Computed values

With rSCAN, we obtain for HgPd2Cu3 intermetallic (space group P-3m1) (remark: doubtful: it includes the strain energy of another functional's geometry) an energy of mixing from PdCu and HgCu in the Pm-3m structure of -45.71 meV/atom.